Simulation summary

We ran HSE on an interstitial H atom near the interface of Al2O3 with GaN(0001) (z = 4.6 Å into the a-Al2O3 from interface 2, GaN N face (000-1) against amorphous Al2O3, coordination 1 O (q = +1) and 1 Al (q = -1)) (remark: one site in one model; a metastable level; this method missed its lab check; includes rebonding) and found that its vertical charge transition level above the GaN VBM (charge 0 → -1) is 3.25 eV, its lattice relaxation energy following the vertical 0 → -1 transition is 2.12 eV and its offset ΔQ of the potential energy minima in the configuration coordinate diagram, 0/-1 is 3.9 amu^½ Å.

When an N vacancy near the interface of SiO2 on the polar faces of GaN (5.9 Å into the GaN from interface 2, the N face, (000-1), of GaN against SiO2, at a site bonded to 4 Ga) is calculated with HSE (remark: one site in one model; a metastable level; this method missed its lab check), the vertical charge transition level above the GaN VBM (charge +2 → +1) is 1.35 eV, the lattice relaxation energy following the vertical +2 → +1 transition is 0.96 eV, the vertical charge transition level above the GaN VBM (charge +1 → +2) is -0.34 eV, the lattice relaxation energy following the vertical +1 → +2 transition is 0.74 eV and the offset ΔQ of the potential energy minima in the configuration coordinate diagram, +2/+1 is 3.9 amu^½ Å.